Computed values

SrGdScZrS6 (Pmc21) by r²SCAN, with faces that a learned potential relaxed and DFT didn't → formation energy of a 5 nm nanoparticle from MLIP-relaxed slabs (no DFT relaxation) -2.008 eV/atom